Computed values

CrSeBr (chromium selenide bromide), Sb-on-Se substitution (Sb_Se) in a sheet, substituted fraction x = 1/12; DFT-PBEsol; substitution energy: 2.1 eV
Ga3AlN4 [No. 160], C-on-N substitution (C_N) (site 4 of 4), substituted fraction x = 1/16; r²SCAN+D3(BJ); substitution energy: 4.6 eV
Hf3VS8 [No. 10], Ta-on-Hf substitution (Ta_Hf) (site 1 of 3), substituted fraction x = 1/6; TM (remark: doubtful: it includes the strain energy of another functional's geometry); substitution energy: 1.7 eV
K2Pb2O3 [No. 199], Ga-on-Pb substitution (Ga_Pb), substituted fraction x = 1/8; DFT (LDA) (remark: doubtful: it includes the strain energy of another functional's geometry); substitution energy: -0.2 eV
Ta5Si3 [Fmmm], Bi substituting for Si (9-fold site), 1 in 12; DFT (r2SCAN); substitution energy: 5.3 eV
CdAs4 [No. 14], Ge-on-As substitution (Ge_As) (4-fold site), substituted fraction x = 1/24; PET-OMat-S (machine-learned potential); substitution energy: 0.3 eV
Ti2InN MAX phase, Pd-on-Ti substitution (Pd_Ti), substituted fraction x = 1/16; PET-OMat-S (machine-learned potential); substitution energy: 2.1 eV
SnH2F2 [P21], Ga substituting for Sn, 1 in 6; optPBE-vdW (remark: doubtful: it includes the strain energy of another functional's geometry); substitution energy: 1.2 eV
D019 WIr3 [No. 194], Cu-on-W substitution (Cu_W), substituted fraction x = 1/6; DFT (r2SCAN); substitution energy: 1.4 eV
V8Ru [No. 139], Cr-on-vanadium substitution (Cr_V) (next to 2 Ru and 6 V), substituted fraction x = 1/24; hybrid DFT (HSE06) (remark: doubtful: the cells may differ in a second way, such as a distortion that only some of them made, so their differences needn't come from the stated change); substitution energy: 1.0 eV
CaAu2In [No. 225], Ga-on-Au substitution (Ga_Au), substituted fraction x = 1/16; rMS-RPBEl (remark: doubtful: it includes the strain energy of another functional's geometry); substitution energy: 0.6 eV
Sc3Rh2In3 [No. 189], Ru-on-Rh substitution (Ru_Rh), substituted fraction x = 1/6; DFT-PBEsol; substitution energy: 1.1 eV